Calculated properties

amorphous WO3 with 4.1 OH per nm² (a model of tungsten's native oxide), reaction aniline → NHPh* + H* (by N-H scission), 1.46 nm² cell by r²SCAN+rVV10 (remark: not checked against measurements; one patch of a glass that a learned potential made) => reaction energy (from the separated reactants to the adsorbed products) -0.45 eV
reaction tmeda* + O* → CH3N(CH3)CH2CHN(CH3)CH3* + OH* on Ni(111), tmeda: tetramethylethylenediamine by r²SCAN+rVV10//rev-vdW-DF2 (remark: not checked against measurements) => reaction energy (each species adsorbed separately) -0.20 eV
Si0.5Ge0.5(100)-(2×1) with its dimer atoms each bearing one F, etch step (*Si)SiF3 + *Ge-F → *Si + *Ge + SiF4(g) (SiF4 leaving, with a neighbour's F; once the site has reacted with 2 F2), Si site starting with three Si–F bonds (1.56, 1.59, 1.60 Å) and one Si–Si bond (2.34 Å), 1.22 nm² periodic cell by rev-vdW-DF2//r²SCAN+rVV10 (remark: not checked against measurements; one random arrangement of the alloy) => reaction energy (to the separated products, at the best site found) -0.24 eV, reaction energy (to the adsorbed products, before desorption) -0.50 eV
amorphous hydrogenated silicon with 10 at.% hydrogen content (simulated as H12Si108), reaction Si-Si + HF → Si-F + H-Si of one molecule with one Si-Si bond, at one representative 2.36 Å bond, attacked Si coordinated to 4 Si, leaving Si coordinated to 4 Si at 88°, 102° and 111° to that bond by PBE0-D3(BJ) on r²SCAN+rVV10 geometries (remark: the same calculation in r2SCAN+rVV10 missed its lab check on reaction energies; a learned potential made the glass; other bonds change too; some cells of the glass have a lower form) => reaction energy (from the free gas and the empty glass, negative if favourable) 0.34 eV